Mn<sub>3</sub>FeNi<sub>2</sub>(110) slab (space group P4/mmm), 8.1 Å thick / PBEsol (remark: doubtful) / work function: 4.7 eV